First-principles data

crystal; system; functional; ground-state partial charge on arsenic from Bader analysis [e]; Bader charge difference Δq of As (defective minus pristine crystal) [e]
GaAs (gallium arsenide); Be_Ga, charge -1, atom: As with 1 Be at 2.30 Å and 3 Ga at 2.45 Å, 2.3 Å from the defect; r²SCAN; -0.91; -0.24